First-principles data

Task: estimate the DFT-HSE06 result for a MnCr2TeO8(010) slab [Cmmm, #65] (9.6-Å-thick slab) (remark: not the ground state; doubtful: it includes the strain energy of another functional's geometry).
Answer: surface formation energy 0.8 J/m²

Task: estimate the DFT-HSE06 result for Hf2ZrNiPd3As4 [Cm, #8].
Answer: mean interatomic distance between nickel and its 7 nearest neighbouring atoms 2.495 Å and mean interatomic distance between palladium and its 7 nearest neighbouring atoms 2.617 Å

Q: What does DFT-HSE06 give for a Cd2Zn3S5(010) slab [Cm, #8] (3.9-Å-thick slab)?
A: The ionisation energy is 6.7 eV.

Task: estimate the M06-SX result for MgYCu2 [Fm-3m] (remark: doubtful: the k-mesh, or the interpolation on it, may be too coarse).
Answer: near-Fermi-level density of states (DOS, window half-width ≈ 0.4 eV) 0.551 states/eV per atom

Task: estimate the DFT-HSE06 result for a MgZr2(10-11) slab [C2/m, #12] (8.2-Å-thick slab).
Answer: workfunction 3.8 eV

Task: estimate the PET-OMat-S (machine-learned potential) result for BaFe2H6 [P6/mmm].
Answer: ΔHf -0.2 eV atom⁻¹

Task: estimate the vdW-DF-cx result for a neutral H interstitial in YScNb2Ge2 [P4mm] (24-atom cell).
Answer: near-Fermi-level density of states (DOS, window half-width ≈ 0.4 eV) 0.693 states/eV per atom

Task: estimate the PET-OMat-S (machine-learned potential) result for titanium incorporated on the tantalum sublattice (4-fold site) in Ta3Si [P1, #1] (sublattice concentration 1/24).
Answer: substitution energy -0.2 eV